First-principles data

compound & symmetry & functional & remark & site magnetic moment (max.) [μ_B] & saturation magnetisation μ_0M_s [T] \\
\hline
FeSi$_{31}$ & I-43m, no. 217 & DFT (r2SCAN) & - & 3.01 & 0.07 \\
Mg$_{26}$NiO$_{27}$ & Fm-3m, no. 225 & DFT (r2SCAN) & the magnetic order is undecided & 1.65 & 0.05 \\